{"formula": "Sr₂Li₂SiGe", "sg": "P4mm", "xc": "DFT-LDA", "remark": "without LO-TO splitting", "highest-frequency Γ mode without LO–TO splitting [cm-1]": 396}
{"formula": "Mg2NiAg3", "sg": "R-3m", "xc": "HSE06 hybrid DFT", "remark": "without LO-TO splitting", "highest-frequency Γ mode without LO–TO splitting [cm-1]": 268}
{"formula": "Hf₃ZrCN₃", "sg": "Pm3̄m", "case": "(110) biaxial strain, ε = +0.8%", "xc": "r2SCAN meta-GGA", "remark": "without LO-TO splitting", "highest-frequency Γ mode without LO–TO splitting [cm-1]": 564}
{"formula": "InGa₃Al₂P₆", "sg": "Pmm2", "xc": "DFT (PBEsol)", "remark": "without LO-TO splitting", "highest-frequency Γ mode without LO–TO splitting [cm-1]": 445}
{"formula": "RbCsBr₂", "sg": "R3̄m", "xc": "r2SCAN meta-GGA", "remark": "without LO-TO splitting", "highest-frequency Γ mode without LO–TO splitting [cm-1]": 85}
{"formula": "InGaPSb", "sg": "R3m", "xc": "MACE-MPA-0 (machine-learned potential)", "remark": "without LO-TO splitting", "highest-frequency Γ mode without LO–TO splitting [cm-1]": 332}
{"formula": "Cd₂Be₂S₃Se", "sg": "Amm2", "case": "under an applied pressure of 5 GPa", "xc": "DFT (PBEsol)", "remark": "without LO-TO splitting", "highest-frequency Γ mode without LO–TO splitting [cm-1]": 575}
{"formula": "Sn₂ZrSe₆", "sg": "R3̄", "xc": "HSE06+D3(BJ)", "remark": "without LO-TO splitting", "highest-frequency Γ mode without LO–TO splitting [cm-1]": 263}
{"formula": "K₂CdTiO₄", "sg": "I4̄", "xc": "DFT (PBEsol)", "remark": "without LO-TO splitting", "highest-frequency Γ mode without LO–TO splitting [cm-1]": 747}
{"formula": "TiMoNiAl", "sg": "F4̄3m", "xc": "r2SCAN meta-GGA", "remark": "without LO-TO splitting", "highest-frequency Γ mode without LO–TO splitting [cm-1]": 325}
{"formula": "La2TiNbGe2", "sg": "P-4m2", "xc": "HSE06 hybrid DFT", "remark": "without LO-TO splitting", "highest-frequency Γ mode without LO–TO splitting [cm-1]": 268}
{"formula": "Sr₂OPo", "sg": "P4/nmm", "xc": "GAM", "remark": "without LO-TO splitting", "highest-frequency Γ mode without LO–TO splitting [cm-1]": 364}
{"formula": "Ag₂CdSiSe₃Te", "sg": "Cm", "case": "(100) biaxial strain, ε = +3%", "xc": "DFT (PBEsol)", "remark": "without LO-TO splitting", "highest-frequency Γ mode without LO–TO splitting [cm-1]": 372}
{"formula": "NbAuLi", "sg": "Cmme", "case": "lattice parameters set to NbAuAg values", "xc": "r2SCAN meta-GGA", "remark": "without LO-TO splitting", "highest-frequency Γ mode without LO–TO splitting [cm-1]": 312}
{"formula": "ZrAs₂O₆F₂", "sg": "P3̄m1", "case": "under an applied pressure of 2 GPa", "xc": "rVV10", "remark": "doubtful: it relaxed to a cell whose proportions differ from the given one's by over 8%; without LO-TO splitting", "highest-frequency Γ mode without LO–TO splitting [cm-1]": 954}
{"formula": "Nb2Cu", "sg": "I4/mcm", "xc": "HSE12", "remark": "without LO-TO splitting", "highest-frequency Γ mode without LO–TO splitting [cm-1]": 322}
{"formula": "Zr₃PtAl₃Si₂", "sg": "P6̄2m", "xc": "DFT (PBEsol)", "remark": "without LO-TO splitting", "highest-frequency Γ mode without LO–TO splitting [cm-1]": 364}
{"formula": "Ta₃W₃N₄", "sg": "P4mm", "xc": "PET-OMat-S (machine-learned potential)", "remark": "without LO-TO splitting", "highest-frequency Γ mode without LO–TO splitting [cm-1]": 622}
{"formula": "Sr₂TeI₂", "sg": "P3̄m1", "xc": "vdW-DF2", "remark": "without LO-TO splitting", "highest-frequency Γ mode without LO–TO splitting [cm-1]": 143}
{"formula": "Cu4S3O", "sg": "I-42m", "xc": "DFT (PBEsol)", "remark": "without LO-TO splitting", "highest-frequency Γ mode without LO–TO splitting [cm-1]": 398}
{"formula": "TaO", "sg": "R3̄m", "xc": "r2SCAN meta-GGA", "remark": "without LO-TO splitting", "highest-frequency Γ mode without LO–TO splitting [cm-1]": 346}
{"formula": "Ba₃Au₂Hg₂As₄", "sg": "P3̄m1", "xc": "HSE06 hybrid DFT", "remark": "without LO-TO splitting", "highest-frequency Γ mode without LO–TO splitting [cm-1]": 150}
{"formula": "MgNi₂Ga", "sg": "P4/mmm", "xc": "PET-OMat-S (machine-learned potential)", "remark": "without LO-TO splitting", "highest-frequency Γ mode without LO–TO splitting [cm-1]": 339}
{"formula": "rock-salt HfC", "sg": "Fm3̄m", "case": "biaxially strained by +3% in the (111) plane, cell otherwise fixed", "xc": "PET-OMAD-S (machine-learned potential)", "remark": "without LO-TO splitting", "highest-frequency Γ mode without LO–TO splitting [cm-1]": 358}
{"formula": "LaAu₅", "sg": "F4̄3m", "xc": "HSE06 hybrid DFT", "remark": "without LO-TO splitting", "highest-frequency Γ mode without LO–TO splitting [cm-1]": 204}
{"formula": "Sn₂PbSi₅", "sg": "Cmm2", "xc": "GFN1-xTB (tight binding)", "remark": "without LO-TO splitting", "highest-frequency Γ mode without LO–TO splitting [cm-1]": 438}
{"formula": "LaHS₂", "sg": "P2₁/m", "case": "-3% strain along [100], no Poisson relaxation", "xc": "PET-MAD-S 1.6 (machine-learned potential)", "remark": "without LO-TO splitting", "highest-frequency Γ mode without LO–TO splitting [cm-1]": 2665}
{"formula": "CuZnGe", "sg": "F-43m", "xc": "rev-vdW-DF2", "remark": "without LO-TO splitting", "highest-frequency Γ mode without LO–TO splitting [cm-1]": 189}
{"formula": "ZrSn2S5Se", "sg": "P3m1", "case": "-1.6% biaxial strain in the (0001) plane", "xc": "r²SCAN+D3(BJ)", "remark": "without LO-TO splitting", "highest-frequency Γ mode without LO–TO splitting [cm-1]": 366}
{"formula": "TaPt", "sg": "Pmma", "case": "-1% strain applied along the [001] axis", "xc": "DFT (PBEsol)", "remark": "without LO-TO splitting", "highest-frequency Γ mode without LO–TO splitting [cm-1]": 179}
{"formula": "Na₂Bi₂O₂SSe", "sg": "P4mm", "case": "-0.75% strain applied along the [001] axis", "xc": "DFT (PBEsol)", "remark": "without LO-TO splitting", "highest-frequency Γ mode without LO–TO splitting [cm-1]": 434}
{"formula": "NaAgYInI₆", "sg": "R3", "case": "(0001) biaxial strain, ε = +2%", "xc": "DFT (PBEsol)", "remark": "without LO-TO splitting", "highest-frequency Γ mode without LO–TO splitting [cm-1]": 155}